Simulation summary

PBE+D3 run on BiInBr6, 2D slab finished: calculated electronic band gap = 2.70 eV
MACE-MPA-0 (machine-learned potential) run on hcp silver (0001) surface [P63/mmc], 21.1-Å-thick slab finished: surface formation energy = 0.70 J/m²; vs experimental value: Ag (Fm-3m): mean surface energy = 1.14 J/m²
HSE06@PBE run on orthorhombic W2SSe3 [Pmn21], 2D slab, 3L (remark: doubtful) finished: EA = 4.02 eV
PBE+D3(BJ) run on trigonal TiSSe [P3m1], 2D slab, 2L finished: cleavage energy E_cl = 0.56 J/m²
DFT-PBE run on trigonal Al5BN4P2 [P3m1], neutral Al antisite on the P site (3-fold site), cell size N_atoms = 36 finished: density of states N(E) averaged over approximately E_F ± 0.4 eV = 0.123 states/eV per atom
revPBE run on Si [C2/m], (001) surface, 14.1 Å film, hydrogen-capped finished: EA = 3.92 eV
DFT-PBEsol run on tetragonal YB2C2 [P4/mbm], Sc-on-Y substitution, 1 out of 8 finished: density of states N(E) averaged over approximately E_F ± 0.4 eV = 0.170 states/eV per atom
DFT-r2SCAN run on trigonal SnPdAg2 [P3m1] (remark: doubtful) finished: density of states N(E) averaged over approximately E_F ± 0.2 eV = 0.346 states/eV per atom, average band velocity magnitude at E_F = 7.347 10⁵ m/s
DFT-r2SCAN run on AlPS4 [I-4], (100) surface, 11.1 Å film (remark: doubtful: it includes the strain energy of another functional's geometry) finished: surface formation energy = 0.40 J/m²
DFT (LDA) run on orthorhombic ZrB2 (zirconium diboride) [Cmmm] finished: density of states N(E) averaged over approximately E_F ± 0.4 eV = 0.096 states/eV per atom
DFT-PBE run on monoclinic SnZn2SiN4 [Pc] finished: direction-averaged hole mass m_h (harmonic mean) = 0.925 m₀
DFT-PBE run on antiferrodistortive strontium titanate (100) surface, 5.4-Å-thick slab finished: EA = 2.26 eV; vs experimental value: SrTiO3 (perovskite, Pm-3m): electron affinity = 4.1 eV